reaction Ir(EtCp)(chd)* → Ir(cyclo[CH2CHCHCHCHCH])(EtCp)* + H* on Ir(211), chd: 1,3-cyclohexadiene; r²SCAN+rVV10//rev-vdW-DF2 (remark: the same calculation in rev-vdW-DF2 missed its lab check; an adsorbate's ring lies on the surface, and has nearly left its metal; DFT didn't follow the whole path); intrinsic activation energy of the surface step, from the adsorbed reactant 0.15 eV
surface reaction CHNH* → CH* + NH* on η2 CuAl(001) (Al/Cu termination, b < c < a setting); RPBE//rev-vdW-DF2; intrinsic activation energy of the surface step, from the adsorbed reactant 1.73 eV
decomposition of surface-bound CCHCHCHCO to surface-bound CCHCHCHC and oxygen adatom on Pt(111); rev-vdW-DF2 (remark: this method missed its lab check); intrinsic activation energy of the surface step, from the adsorbed reactant 2.25 eV
surface reaction RuO(CH₂CHCHCH₂)_ads → Ru(CH₂CHCHCH₂)_ads + O_ads on Ru(101̄5) with 8.9 × 10¹⁴ cm⁻² of preadsorbed O, 1.35 nm² cell; r²SCAN+rVV10//rev-vdW-DF2 (remark: the same calculation in rev-vdW-DF2 missed its lab check on clean surfaces' barriers; the layer rearranges into a higher form than its reference, and a lower one may exist; the search may have missed a lower arrangement of the layer); intrinsic activation energy of the surface step, from the adsorbed reactant 1.41 eV; reverse reaction barrier with respect to separately adsorbed products 1.42 eV
hydrogen transfer from adsorbed SiH₃N(C(CH₃)(NCH₃))(CH₃) to the Co/Si-terminated CoSi₂(110) surface leaving adsorbed SiH₂N(C(CH₃)(NCH₃))(CH₃); RPBE//rev-vdW-DF2 (remark: it probably has a faster way to split; the reactant is unbound in this method, so this means little); intrinsic activation energy of the surface step, from the adsorbed reactant 0.22 eV
bond-breaking step that turns adsorbed CH₃Cl into adsorbed CH₃ plus chlorine adatom on Hf/N-terminated HfN(100); optB88-vdW//rev-vdW-DF2 (remark: the same calculation in rev-vdW-DF2 missed its lab check); intrinsic activation energy of the surface step, from the adsorbed reactant 0.07 eV; E_TS − E(gas-phase reactant) -0.58 eV
Al(CH₃)₃* → Al(CH₃)₂* + CH₃* over NiAl(110) terminated by Al and Ni, PF₃ precoverage 3.2 nm⁻², 0.94 nm² cell; rev-vdW-DF2 (remark: this method missed its lab check on clean surfaces' barriers; it may split as it lands); intrinsic activation energy of the surface step, from the adsorbed reactant 0.08 eV
elementary step Si(CH₃)₃(N(C(CH₃)(NCH₃))(CH₃))(ads) → Me-amd(ads) + Si(CH₃)₃(ads) on the Co(0001) surface, Me-amd: N,N'-dimethylacetamidinate; r²SCAN+rVV10//rev-vdW-DF2 (remark: the same calculation in rev-vdW-DF2 missed its lab check); intrinsic activation energy of the surface step, from the adsorbed reactant 0.97 eV; E_TS − E(gas-phase reactant) -0.69 eV
the reaction ZrCp2* → Zr(cyclo[CCHCHCHCH])(Cp)* + H* on Al-terminated D023-ZrAl3(110); rev-vdW-DF2 (remark: this method missed its lab check); intrinsic activation energy of the surface step, from the adsorbed reactant 0.91 eV
surface decomposition of CH₂CH* to C₂H₂* + H* on the Al termination of Ni₂Al₃(101̄1); rev-vdW-DF2 (remark: this method missed its lab check); intrinsic activation energy of the surface step, from the adsorbed reactant 0.64 eV
RhO(CH₂CHCH₂)* dissociation into RhO* and CH₂CHCH₂* on Rh(100); RPBE//rev-vdW-DF2; intrinsic activation energy of the surface step, from the adsorbed reactant 0.29 eV
reaction Al(iPr-amd)Cl2* → AlCl2* + iPr-amd* on Al/Cu-terminated θ-CuAl2(101), iPr-amd: N,N'-diisopropylacetamidinate; optB88-vdW//rev-vdW-DF2 (remark: the same calculation in rev-vdW-DF2 missed its lab check); intrinsic activation energy of the surface step, from the adsorbed reactant 1.04 eV; E_TS − E(gas-phase reactant) -0.20 eV
AlH(CH₃)₂* → AlH(CH₃)* + CH₃* over CoAl(110) terminated by Al and Co, CO precoverage 6.6 nm⁻², 0.91 nm² cell; r²SCAN+rVV10//rev-vdW-DF2 (remark: the same calculation in rev-vdW-DF2 missed its lab check on clean surfaces' barriers; the energy of spin polarization is rev-vdW-DF2's; the layer rearranges into a higher form than its reference, and a lower one may exist; the slab's lower magnetic state isn't used); intrinsic activation energy of the surface step, from the adsorbed reactant 0.81 eV; reverse reaction barrier with respect to separately adsorbed products 1.41 eV; E_TS − E(gas-phase reactant) -1.58 eV
reaction HCOOH* → HCO* + OH* on Mo(110) precovered with 1.1 PhMe per nm², 1.75 nm² cell; rev-vdW-DF2 (remark: this method missed its lab check on clean surfaces' barriers); intrinsic activation energy of the surface step, from the adsorbed reactant 0.32 eV; reverse reaction barrier with respect to separately adsorbed products 1.78 eV
transfer of the Cp ring from adsorbed Al(N(CH₃)₂)2(Cp) to the Al-terminated RuAl(100) surface, leaving Al(N(CH₃)₂)2*; rev-vdW-DF2 (remark: this method missed its lab check; an adsorbate's ring lies on the surface, and has nearly left its metal); intrinsic activation energy of the surface step, from the adsorbed reactant 0.41 eV
reaction Ti(N(CH3)2)3(Cp)* → Ti(N(CH3)2)3* + (Cp)* on Si/Ti-terminated C54-TiSi2(131) (axes a < b < c); rev-vdW-DF2 (remark: this method missed its lab check; an adsorbate's ring lies on the surface, and has nearly left its metal); intrinsic activation energy of the surface step, from the adsorbed reactant 0.12 eV
Si₃H₈* → SiH₃SiH₂SiH₂* + H* on the Si-terminated NbSi₂(101̄2) surface with 3.9 N(CH₃)₂/nm² preadsorbed, 1.53 nm² cell; RPBE//rev-vdW-DF2 (remark: an adsorbed state may be short-lived; it may split as it lands; the surface itself rearranges; the layer rearranges into a higher form than its reference, and a lower one may exist; the reactant is unbound in this method, so this means little); intrinsic activation energy of the surface step, from the adsorbed reactant 1.07 eV
Al(acac)(CH₃)₂* → Al(acac)(CH₃)* + CH₃* on Cu(111), acac: acetylacetonate; RPBE//rev-vdW-DF2 (remark: the reactant is unbound in this method, so this means little); intrinsic activation energy of the surface step, from the adsorbed reactant 1.17 eV
reaction RhCl(CO)₂* → RhCl(CO)* + CO* on Al/Rh-terminated RhAl(110) precovered with 5.9 Cl per nm², 1.01 nm² cell; RPBE//rev-vdW-DF2 (remark: an adsorbed state may be short-lived); intrinsic activation energy of the surface step, from the adsorbed reactant 0.65 eV
reaction Si3H8* → SiH3SiH2* + SiH3* on Si-terminated PtSi(011) (axes b < a < c) precovered with 3.8 CH2CHCH2 per nm², 1.58 nm² cell; r²SCAN+rVV10//rev-vdW-DF2 (remark: the same calculation in rev-vdW-DF2 missed its lab check on clean surfaces' barriers; the layer rearranges into a higher form than its reference, and a lower one may exist; a lower path, on which other bonds change too, may exist); intrinsic activation energy of the surface step, from the adsorbed reactant 2.45 eV; reverse reaction barrier with respect to separately adsorbed products 3.25 eV; E_TS − E(gas-phase reactant) 1.96 eV
elementary step MoN(PF₃)₃* → MoN(PF₃)₂* + PF₃* on the Mo/N termination of β-Mo₂N(001); optB88-vdW//rev-vdW-DF2 (remark: the same calculation in rev-vdW-DF2 missed its lab check; the program warned about an electronic state); intrinsic activation energy of the surface step, from the adsorbed reactant 0.67 eV
*CH₂NH₂ decomposition to *CH₂ + *NH₂ over the Ni/Si-terminated (010) facet of NiSi (lattice constants b < a < c); RPBE//rev-vdW-DF2; intrinsic activation energy of the surface step, from the adsorbed reactant 1.20 eV
Ni(CH₂CHCH₂)₂_ad → Ni(CH₂CHCH₂)_ad + CH₂CHCH₂_ad on I-precovered NiSi₂(111) (Si-term., 5.2 I_ad/nm²), 1.15 nm² cell; rev-vdW-DF2 (remark: this method missed its lab check on clean surfaces' barriers); intrinsic activation energy of the surface step, from the adsorbed reactant 0.22 eV; E_TS − E(gas-phase reactant) -1.58 eV; transition-state energy relative to that on the clean surface, both referenced to the gas phase 1.15 eV
Cl-loss step SiH₂Cl* → SiH₂* + Cl* on the ScSi(010) slab (Sc/Si-terminated, bulk cell edges c < a < b); optB88-vdW//rev-vdW-DF2 (remark: the same calculation in rev-vdW-DF2 missed its lab check); intrinsic activation energy of the surface step, from the adsorbed reactant 0.00 eV